{"compound": "tetragonal La3 Mn1 N5 (110)", "space_group": "I4/mcm, tetragonal", "method": "r2SCAN meta-GGA", "surface energy σ [J m⁻²]": 1.15}
{"compound": "monoclinic Ca1 Ru2 Se5", "space_group": "P21/m, monoclinic", "method": "r2SCAN meta-GGA", "total magnetic moment per atom [μB per atom]": 0.00}